DFT results

Formula & Case & Functional & Remark & IR intensity per cell with the field normal to the surface [km/mol] \\
\hline
Si(100)-(2×1) with the dangling bond of each dimer atom saturated by H & band of the symmetric N-C stretch of CH3 bonded to N (mixed with the rock of CH3 bonded to N; 2 modes per cell) at the reacting site after the step Si-H* + HfCp(NMe2)3 → Si-Hf(C5H5)(NMe2)2* + HNMe2, 1.2 nm² cell & rev-vdW-DF2 & not checked against measurements; the product may have lower forms & 5.1 \\
amorphous SiO2 with 4.1 OH per nm² & band of the O-H stretch of hydrogen-bonded OH bonded to Si (the highest in wavenumber of 3 such; one mode per cell) at the reacting site after the step O-H* + SiMe2(NMe2)2 → O-SiMe(NMe2)2* + CH4, 1.5 nm² cell & r²SCAN+rVV10 & not checked against measurements; one small patch, and a learned potential made the glass; the product may have lower forms & 17 \\